{"formula": "tetragonal K₂SnBr₆", "xc": "DFT-HSE06", "theoretical band gap [eV]": 2.59}